Computed values

Within DFT (r2SCAN), a substitutional Te impurity at the Sb site (site 4 of 4) in monoclinic CdIn4SSb4 in Cm (on 1 of 12 sublattice sites) (remark: doubtful) is found to have a lattice constant c of 18.50 Å.